Computed values

I loss from SiI3CH3* to give SiI2CH3* and I* on the Si-terminated (210) facet of HfSi (axis convention b < c < a) / r²SCAN+rVV10//rev-vdW-DF2 (remark: not checked against measurements; an adsorbate has partly split) / reaction energy relative to isolated adsorbed species, without coadsorbate interactions -0.95 eV
amorphous SiO2 with 1.4 free OH per nm², ligand transfer O* + WOF4 → O-WOF3* + F*, which hands F to a top Si atom (originally bonded to 4 O), 1.45 nm² cell / r²SCAN+rVV10 (remark: one patch of a glass that a learned potential made; the site is in a strained three-membered ring; the surface is metastable, as it has a lower form) / F-Si separation at the saddle point (bond formed in the reaction) 1.87 Å / W-O separation at the saddle point (bond formed in the reaction) 2.11 Å / tungsten-fluorine distance in the transition-state geometry, for the bond that breaks 2.04 Å / lower bound on the imaginary frequency of the transition state 121 cm^-1